Calculated properties

DFT-PBEsol predicts that cubic SrLu₂Se₄ (Fd-3m) has a bulk modulus of 52 GPa. DFT-r2SCAN gives orthorhombic GdPdZn₂Al (Imm2) a bulk modulus of 94 GPa. HISS predicts that orthorhombic Na₂GeBr₂Cl₂ (Cmmm) has a bulk modulus of 17 GPa. PET-MAD-S 1.6 (machine-learned potential) predicts that tetragonal BaLu₂As₂ (I4/mmm) has a bulk modulus of 40 GPa. DFT-PBEsol predicts that rhombohedral ordered Cd₀.₈Mg₀.₂S (R3m) has a bulk modulus of 60 GPa. MACE-MPA-0 (machine-learned potential) predicts that tetragonal Mg₂TiCd (P4/mmm) (remark: not the ground state) has a bulk modulus of 60 GPa. PET-OMat-S+D3(BJ) (machine-learned potential) predicts that triclinic LuAlBr₅Cl (P1) has a bulk modulus of 16 GPa. DFT-PBEsol gives orthorhombic MgMoO₄ (magnesium molybdate) (Cmcm) a bulk modulus of 60 GPa. MACE-MPA-0 (machine-learned potential) predicts that orthorhombic K₂TiRuO₆ (Amm2) has a bulk modulus of 52 GPa. DFT-PBEsol gives tetragonal MoPb₂ (I4/mcm) a bulk modulus of 107 GPa. DFT-PBEsol predicts that tetragonal Ti₂Ru₃ (I4/mmm) has a bulk modulus of 244 GPa. DFT-HSE06 gives cubic SrAl₂Y (Fm-3m) a bulk modulus of 45 GPa. rVV10 predicts that rhombohedral Cu₂GeCl₆ (R-3) has a bulk modulus of 22 GPa. HSE06+D3(BJ) gives monoclinic ordered GaAlTe₁.₅S₁.₅ (Cm) a bulk modulus of 43 GPa. DFT-PBEsol gives hexagonal ScHf₃Zr₂ (P-62m) a bulk modulus of 99 GPa. DFT-r2SCAN gives Mn2Sn (I4/mmm) (remark: doubtful) a bulk modulus of 81 GPa. DFT-PBEsol gives tetragonal Zn₃WN₄ (I-42m) a bulk modulus of 164 GPa. PET-MAD-S 1.6 (machine-learned potential) gives monoclinic ordered InTe₀.₂₅S₀.₇₅ (Pm) a bulk modulus of 27 GPa. DFT-PBEsol predicts that cubic NaZnSb (sodium zinc antimonide) (F-43m) has a bulk modulus of 38 GPa. PET-OMat-S (machine-learned potential) predicts that triclinic Ir₄Bi₃SbP₄ (P1) has a bulk modulus of 133 GPa. DFT-r2SCAN predicts that Na2LiH3I2ClBr3 (P1) has a bulk modulus of 6 GPa. PET-MAD-S 1.6 (machine-learned potential) predicts that tetragonal Rb₄KAgTe₂H₂ (I4/mmm) has a bulk modulus of 19 GPa. vdW-DF2 predicts that K2HgSe (Fm-3m) has a bulk modulus of 21 GPa. optPBE-vdW predicts that tetragonal ScPt₂Ni (P4/mmm) has a bulk modulus of 177 GPa.